When RbSnP (P3m1) is calculated with LAK, the ΔHf is -0.41 eV atom⁻¹.